Simulation summary

Crystal & Symmetry & System & Theory & Remark & Result \\
\hline
ScGaN$_{2}$ (scandium gallium nitride) & P3m1, #156 & - & DFT-PBE & doubtful & hole conductivity effective mass (directional harmonic mean) 0.730 m0 \\
GeBi4Te7 & P-3m1 & - & AM05 & - & hole conductivity effective mass (directional harmonic mean) 0.086 m0 \\
Ba$_{2}$MnHgS$_{4}$ (barium manganese mercury sulfide) & P4/mmm, #123 & antiferromagnetic order between adjacent (100) planes & DFT-PBE & - & magnetic moment per atom 0.00 μ_B/atom \\
intermetallic ScZrPt$_{4}$ & F$\bar{4}$3m, #216 & - & DFT-PBEsol & - & volume 17.0 Å^3/atom \\
L10 ZnPt & - & +2% equibiaxial strain in (001) & PET-OMat-S (machine-learned potential) & - & lowest q = 0 optical phonon frequency ν$_{opt}$ (minus sign if imaginary) 153.7 1/cm \\
TaNb2CN2 & C2/m & at 8 GPa & DFT-PBEsol & - & volume 10.5 Å^3/atom \\
HfSe$_{2}$ (hafnium selenide) & - & free-standing 2D crystal, constrained to the HfS$_{2}$ lattice & DFT-HSE06 & - & theoretical E$_{g}$ 0.64 eV \\
intermetallic MnFeAl$_{2}$Sn$_{2}$ & P$\bar{4}$m2, #115 & - & DFT-PBEsol & - & DOS within ~0.2 eV of E$_{F}$ 0.741 states/eV per atom; DOS spin polarization near E$_{F}$ -54.08 %; maximum spin magnetic moment on a single atom 1.933 μ_B \\